{"compound": "FeCoSn", "space_group": "P63/mmc", "method": "EV93", "N(E) within ~0.2 eV of EF [states/eV per atom]": 1.014, "spin polarization P close to the Fermi level [%]": -61.45, "max. atomic spin moment ms [μ_B]": 2.651}
{"compound": "RuMo5Cu2", "space_group": "P-6m2", "system": "at the lattice parameters of RuCo5Cu2", "method": "GAM", "N(E) within ~0.2 eV of EF [states/eV per atom]": 0.942}
{"compound": "Sc3HfN4", "space_group": "Cmmm", "method": "LAK", "N(E) within ~0.2 eV of EF [states/eV per atom]": 0.137}
{"compound": "Ca2Au2Cu3", "space_group": "C2/m", "system": "uniaxial [001] strain of -1.2%", "method": "BEEF-vdW", "N(E) within ~0.2 eV of EF [states/eV per atom]": 0.320}
{"compound": "Co2NiAgAl4", "space_group": "Pmm2", "method": "DFT-LDA", "N(E) within ~0.2 eV of EF [states/eV per atom]": 0.459, "max. atomic spin moment ms [μ_B]": 0.004}
{"compound": "Sc4Sb2GeP", "space_group": "P-3m1", "method": "BEEF-vdW", "N(E) within ~0.2 eV of EF [states/eV per atom]": 0.361}
{"compound": "Pt2FePd", "space_group": "Imm2", "system": "at the lattice parameters of Pt2FeCo", "method": "hybrid DFT (HSE06)", "N(E) within ~0.2 eV of EF [states/eV per atom]": 0.352, "spin polarization P close to the Fermi level [%]": -29.30, "max. atomic spin moment ms [μ_B]": 3.619}
{"compound": "Pt3CuNi4", "space_group": "Pmm2", "method": "MGGAC", "N(E) within ~0.2 eV of EF [states/eV per atom]": 0.678, "spin polarization P close to the Fermi level [%]": -54.32, "max. atomic spin moment ms [μ_B]": 0.980}